formula  case  method  remark  core-level F 1s binding energy (from the vacuum level of the adsorbate-free surface, calibrated to one measured line) [eV]
fluorinated monoclinic HfO2(-111), with 18.3 F per nm²  surface F atom (bonded to 3 Hf; 3.6 Å below the adsorbate-free surface's top heavy atom; one of 2 alike) beside intact adsorbed InMe3, coverage 0.76 per nm²  HSE06 ΔSCF on r2SCAN+rVV10 geometries  its lab check passed, but had no case like this; the surface is metastable, as it has a lower form; partly dissociated, with a bond stretched by over 18%; at best metastable, as a reacted form is lower; a bond of the surface opens  692.83